First-principles data

Sc6CuTe2 (P-62m)
functional: DFT-r2SCAN
elastic constant C<sub>11</sub>: 138 GPa
elastic constant C<sub>12</sub>: 56.2 GPa
elastic constant C<sub>13</sub>: 44.1 GPa
elastic constant C<sub>33</sub>: 123 GPa
elastic constant C<sub>44</sub>: 59.1 GPa